tetragonal Y4Pt4GaSn intermetallic (space group #83) was studied in DFT-r2SCAN (remark: doubtful: the cell and its end members may not have kept one structure), where its enthalpy of mixing ΔH_mix from the P4/mbm end members Y2Pt2Sn and Y2Pt2Ga equals 2.266 meV per atom.